[r2SCAN] Tl in place of Ge or Si at the interface of Si0.75Ge0.25 on Si(110), 1.19×10¹⁴ per cm² (remark: the alloy is an ordered stand-in): substitutional impurity energy in the bulk of the silicon, referenced to the principal interfacial site = 0.09 eV, substitutional impurity energy in the fifth atomic plane of silicon, referenced to the principal interfacial site = 0.09 eV, energy at the substitutional site in the third Si atomic layer relative to the main interface site = 0.06 eV, substitutional impurity energy in the first atomic plane of silicon, referenced to the principal interfacial site = 0.03 eV, ΔE vs. main interface site (Si site, Si0.75Ge0.25 atomic layer 1) = 0.00 eV, E_rel (Si site, Si0.75Ge0.25 atomic layer 2, main interface site = 0) = 0.00 eV
[HSE06] Ga-doped Sc3Si5(11-20)/Si(001) interface (Ga on Si site), at a coverage of 1.12 × 10¹⁴ atoms cm⁻² (remark: a lone dopant may differ; an idealized interface; the same calculation in r2SCAN failed its lab check): substitutional impurity energy in the bulk of the silicon, referenced to the principal interfacial site = 1.22 eV, energy at the substitutional site in the third Si atomic layer relative to the main interface site = 0.46 eV, site energy when replacing a host atom in the second silicon atomic layer, with the main interface site taken as zero = 0.15 eV, substitutional impurity energy in the first atomic plane of silicon, referenced to the principal interfacial site = 0.00 eV, E_rel (Si site, Sc3Si5 interior, main interface site = 0) = 0.05 eV
[r2SCAN] β-Si3N4/Si(111) interface with Al substituted for Si, at a coverage of 1.95 × 10¹⁴ atoms cm⁻² (remark: energies inside the insulator are largely the cost of charging the slab; an idealized interface; this method failed its lab check): substitutional impurity energy in the bulk of the silicon, referenced to the principal interfacial site = 1.09 eV, energy at the substitutional site in the sixth Si atomic layer relative to the main interface site = 1.02 eV, energy at the substitutional site in the third Si atomic layer relative to the main interface site = 0.73 eV, substitutional impurity energy in the first atomic plane of silicon, referenced to the principal interfacial site = 0.00 eV, ΔE(X_Si, interface) vs. main interface site = 0.50 eV, substitutional impurity energy on the Si site in bulk β-Si3N4, relative to the main interface site = 1.19 eV
[r2SCAN] Al in place of Si at the interface of NiSi(001) on Si(001), 1.12×10¹⁴ per cm² (remark: the contact is strongly strained; an idealized interface; this method failed its lab check): substitutional impurity energy in the bulk of the silicon, referenced to the principal interfacial site = 1.44 eV, energy at the substitutional site in the seventh Si atomic layer relative to the main interface site = 1.37 eV, energy at the substitutional site in the third Si atomic layer relative to the main interface site = 0.92 eV, substitutional impurity energy in the first atomic plane of silicon, referenced to the principal interfacial site = 0.16 eV, energy difference, interfacial interstitial minus principal interface site = 0.02 eV, E_rel (Si site, NiSi atomic layer 2, main interface site = 0) = 0.00 eV